DFT results

formula & case & theory & remark & result \\
\hline
the reaction CH3CHCH3* → CH3CCH3* + H* on Al-terminated Ni2Al3(10-11) & - & r2SCAN+rVV10//rev-vdW-DF2 & the same calculation in rev-vdW-DF2 missed its lab check & activation barrier from the adsorbed reactant 1.40 eV \\
decomposition of chemisorbed or physisorbed CH$_{3}$CCHC to surface-bound CH$_{2}$CCHC and H on Al/Ru-terminated RuAl(110) & - & optB88-vdW//rev-vdW-DF2 & the same calculation in rev-vdW-DF2 missed its lab check & activation barrier from the adsorbed reactant 0.43 eV \\
the reaction chd* → cyclo[CH2CHCHCHCHCH]* + H* on Mo(110) precovered with 5.3 I per nm² & 1.12 nm² cell, chd: 1,3-cyclohexadiene & rev-vdW-DF2 & this method missed its lab check on clean surfaces' barriers; the layer rearranges into a higher form than its reference, and a lower one may exist & activation barrier from the adsorbed reactant 0.15 eV; energy of the transition state less that on the clean surface, both relative to the gas 2.15 eV \\
the reaction CH3CH(CH3)OH* → CH3C(CH3)OH* + H* on Ir(111) precovered with 1.9 hfac per nm² & 1.61 nm² cell, hfac: hexafluoroacetylacetonate & RPBE//rev-vdW-DF2 & the barrier may be too low, as DFT didn't follow the whole path; the reactant is unbound in this method, so this means little & activation barrier from the adsorbed reactant 0.17 eV \\
the reaction CH3C* → CH3* + C* on Rh(100) & - & optB88-vdW//rev-vdW-DF2 & the same calculation in rev-vdW-DF2 missed its lab check & activation barrier from the adsorbed reactant 1.19 eV \\
HCl(ad) → Cl(ad) + H(ad) on the Si-terminated NbSi$_{2}$(10$\bar{1}$2) slab pre-dosed with 3.9 SiCl per nm² & slab cell with a surface area of 1.53 nm² & RPBE//rev-vdW-DF2 & - & activation barrier from the adsorbed reactant 0.45 eV; reverse activation barrier from the separately adsorbed products 1.03 eV; energy of the transition state relative to the gas-phase reactant 0.51 eV \\
the reaction CH3CCCHCCHCH* → CHCHCCHC* + CH3C* on Co/Si-terminated CoSi2(110) & - & rev-vdW-DF2 & this method missed its lab check & activation barrier from the adsorbed reactant 1.07 eV \\
reaction Ru(Me-amd)2(CO)2* → Ru(CH3NC(CH3)NCH2)(Me-amd)(CO)2* + H* on Ru(0001) precovered with 13.2 Al per nm² & 1.59 nm² cell, Me-amd: N,N'-dimethylacetamidinate & rev-vdW-DF2 & this method missed its lab check on clean surfaces' barriers; the barrier may be too high, as the path starts above the reactants' lowest state; the surface itself rearranges; the layer rearranges into a higher form than its reference, and a lower one may exist; the search may have missed a lower arrangement of the layer & activation barrier from the adsorbed reactant 2.08 eV; energy of the transition state relative to the gas-phase reactant 0.25 eV \\
the reaction AlCl3* → AlCl2* + Cl* on Al/Rh-terminated RhAl(110) precovered with 15.8 Rh per nm² & 1.01 nm² cell & optB88-vdW//rev-vdW-DF2 & the same calculation in rev-vdW-DF2 missed its lab check on clean surfaces' barriers; an adsorbed state may be short-lived & activation barrier from the adsorbed reactant 0.13 eV \\
the reaction CH2NH2* → CH2* + NH2* on Pt(111) & - & rev-vdW-DF2 & this method missed its lab check & activation barrier from the adsorbed reactant 1.94 eV \\
AlI$_{3}$* dissociation to AlI$_{2}$* and I* on the Al/Co-terminated CoAl(110) surface at a preadsorbed Cl coverage of 6.6 nm⁻² & slab cell with a surface area of 0.91 nm² & rev-vdW-DF2 & this method missed its lab check on clean surfaces' barriers; the layer rearranges into a higher form than its reference, and a lower one may exist; the saddle has no imaginary mode on a rigid slab & activation barrier from the adsorbed reactant 0.86 eV \\
reaction Co(iPr-amd)2* → Co(CH3CH(CH3)NC(CH3)NC(CH3)CH3)(iPr-amd)* + H* on Co/Si-terminated CoSi(100) precovered with 5.1 Cl per nm² & 1.56 nm² cell, iPr-amd: N,N'-diisopropylacetamidinate & RPBE//rev-vdW-DF2 & includes a transfer of charge that depends on the cell, and is probably overstated; may be bound too weakly, as this method favours another spin & activation barrier from the adsorbed reactant 2.25 eV \\
the reaction H2* → 2 H* on Al/Ni-terminated NiAl(110) precovered with 4.3 N(CH3)2 per nm² & 0.94 nm² cell & r2SCAN+rVV10//rev-vdW-DF2 & the same calculation in rev-vdW-DF2 missed its lab check on clean surfaces' barriers; the barrier may be far too high, as the path may not begin at the reactant's lowest pose & activation barrier from the adsorbed reactant 0.04 eV; reverse activation barrier from the separately adsorbed products 1.10 eV; energy of the transition state less that on the clean surface, both relative to the gas 0.02 eV \\
reaction cyclo[CH(SiH$_{2}$)CHCHCHCH]* → cyclo[CH(SiH)CHCHCHCH]* + H* on Si-terminated HfSi(210) (axes b < c < a) & - & rev-vdW-DF2 & this method missed its lab check & activation barrier from the adsorbed reactant 0.35 eV \\
reaction AlCpI2* → AlI2* + (Cp)* on Al/Cu-terminated θ-CuAl2(101) & - & optB88-vdW//rev-vdW-DF2 & the same calculation in rev-vdW-DF2 missed its lab check & activation barrier from the adsorbed reactant 0.56 eV; energy of the transition state relative to the gas-phase reactant -1.47 eV \\
reaction NiCp(NO)* → Ni(Cp)* + NO* on Ni/Si-terminated NiSi(111) precovered with 1.9 (Cp) per nm² & slab cell with a surface area of 1.54 nm² & optB88-vdW//rev-vdW-DF2 & the same calculation in rev-vdW-DF2 missed its lab check on clean surfaces' barriers & activation barrier from the adsorbed reactant 0.41 eV; energy of the transition state relative to the gas-phase reactant -2.38 eV \\